## α-cristobalite SiO2(101) with 4.9 single silanols per nm², reaction O-Si(SiCl3)Cl2* + H2O2 → O-Si(SiCl3)Cl(OOH)* + HCl (co-reactant's ligand exchange; following O-H* + Si2Cl6 → O-Si(SiCl3)Cl2* + HCl; the grafted Si is bonded to one O of the surface; SiCl3 = trichlorosilyl), 1.63 nm² cell
transition-state theory on HSE06-D3(BJ)//r2SCAN+rVV10 with a ωB97M-V cluster correction results
remark: r2SCAN+rVV10 missed its lab check on barriers
log10 of the barrier-crossing rate in s⁻¹ per vacant site from the gas phase at 100 °C and 1 Torr: -3.9
log10 of the barrier-crossing rate in s⁻¹ per vacant site from the gas phase at 200 °C and 1 Torr: -3.0
log10 of the barrier-crossing rate in s⁻¹ per vacant site from the gas phase at 300 °C and 1 Torr: -2.4
log10 of the barrier-crossing rate in s⁻¹ per vacant site from the gas phase at 400 °C and 1 Torr: -1.9
log10 of the first-order rate constant in s⁻¹ for barrier crossing from the adsorbed state at 100 °C: 0.1
log10 of the first-order rate constant in s⁻¹ for barrier crossing from the adsorbed state at 200 °C: 2.6

## H-terminated Si(110) (one H per surface Si atom), etch step (*Si)(*SiH)Si(OH)2 + HF(g) → (*Si)SiF(OH)2 + *SiH2 (HF breaking the Si-Si chain bond; once the site has reacted with 1 H2O), lateral cell size: 1.25 nm²
transition-state theory on RPBE//r2SCAN+rVV10 results
remark: r2SCAN+rVV10 missed its lab check on barriers
log₁₀ of the barrier-crossing rate (s⁻¹ per free site) from the gas phase at 25 °C and 1 Torr: -20.2
log₁₀ of the barrier-crossing rate (s⁻¹ per free site) from the gas phase at 250 °C and 1 Torr: -10.4
log₁₀ of the barrier-crossing rate (s⁻¹ per free site) from the gas phase at 600 °C and 1 Torr: -5.0
base-10 logarithm of the first-order rate constant in s⁻¹ for reaction of the adsorbed reactant at 25 °C: -14.2
base-10 logarithm of the first-order rate constant in s⁻¹ for reaction of the adsorbed reactant at 250 °C: -2.7